Simulation summary

orthorhombic ZrPbO3, F on the O site, Wyckoff 4g, CN = 2 (Zr) + 1 (Pb), ⟨d⟩ = 2.21 Å | r²SCAN | nearest-neighbour F–Zr distance, charge state +1 2.21 angstrom | fluorine displacement from the lattice site in the +1 charge state 0.20 angstrom | nearest-neighbour F–Zr distance, charge state -1 2.22 angstrom | fluorine displacement from the lattice site in the -1 charge state 1.26 angstrom